Calculated properties

1. Cu (Fm-3m), cleavage through a sheet of Sn on Cu sites in the (100) plane, 3.92 Sn per nm² or 1 per 4 primitive cells of the plane, neutral cell, cut between atomic planes 1.79 Å apart: DFT-r2SCAN (remark: not checked against measurements) relaxed cleavage energy (sum over both faces) 2.53 J m⁻²
2. aluminum (Fm-3m, No. 225), mode I cleavage on (110), cut between atomic planes 1.41 Å apart: DFT-r2SCAN (remark: not checked against measurements) work of cleavage into two relaxed (1×1) surfaces 2.29 J m⁻², ideal work of separation W_sep to create two unrelaxed surfaces 2.33 J m⁻², theoretical cohesive strength for rigid-block separation 14.0 GPa, critical opening δc at peak cohesive stress 0.6 Å, rigid decohesion energy per bond crossing the cleavage plane 0.27 eV